First-principles data

According to HSE06, Ge2 Mo1 Si2 W1(010) (Amm2, #38) (6.9 Å thick film) (remark: doubtful: it includes the strain energy of another functional's geometry) has a surface energy of 2.29 J/m².
At the r2SCAN level, an In dopant on a Pd site in Ni6 Pd1 W1 (P4/mmm, #123) (1/4 substitution) shows a substitution energy of -0.61 eV.
According to PBE0, orthorhombic Ta$_{3}$N$_{5}$ has a calculated widest gap near the Fermi level of 2.967 eV and a calculated gap between filled and empty levels of 2.967 eV.
According to r2SCAN, Ge2 Si2 Ti5 W1(100) (Cmmm, #65) (5.3 Å thick film) has a calculated band gap of 0.00 eV.
At the PBEsol+DMFT level, a C dopant on a N site (site 1 of 3) in N6 V1 W5 (P-6m2, #187) (1/24 substitution) shows a largest lasting moment of a d shell in the paramagnet of 0.156 μB and a largest instantaneous moment of a d shell of 1.727 μB.
At the vdW-DF3-opt1 level, the (010) surface of Sr2MgPt2Sn3 (Cm) (8.8 Å film) shows a work function of 3.87 eV.
According to MS-B86bl, S4 Se1 Sn4 (I4/m, #87) (remark: doubtful: it includes the strain energy of another functional's geometry) has a formation energy of -0.26 eV per atom.
According to PBEsol, Co3 Rh2(10-11) (R-3m, #166) (8.9 Å thick film) has a density of states within about 0.2 eV of the Fermi level of 1.387 states/eV per atom, a spin polarisation near the Fermi level of -29.10 % and a largest spin moment on one atom of 1.909 μB.
At the HSE06 level, a (11-20) film of La4N2O (about 9 Å thick (on the ordered crystal's own axes)) shows a density of states within about 0.2 eV of the Fermi level of 0.374 states/eV per atom.
At the HSE06 level, H2 Hf1 Te1(11-20) (R3m, #160) (5.3 Å thick film) shows a calculated smallest direct gap of 1.667 eV.
According to HSE06, Mg1 Pb2 S1 Se2(11-20) (P3m1, #156) (10.2 Å thick film) has an ionization potential of 5.18 eV.
At the HSE06 level, Ag1 Au2 In1(100) (I-4m2, #119) (8.2 Å thick film) shows a work function of 4.37 eV.